Simulation summary

[RPBE//r²SCAN+rVV10] a-SiO2 with 4.1 OH/nm², reaction O-H* + SiH(NMe2)3 → O-SiH(NMe2)2* + HNMe2 (first ligand exchange), 1.45 nm² supercell (remark: not checked against measurements; one patch of a glass that a learned potential made): adsorption energy before reaction (negative if bound) = 0.16 eV, reaction energy (from the separated reactants to the separated products) = -0.57 eV, reaction energy (from the separated reactants to the separated products, at the best site found) = -0.75 eV, reaction energy (from the separated reactants to the adsorbed products, before desorption) = -0.35 eV, desorption energy of the gaseous product = -0.22 eV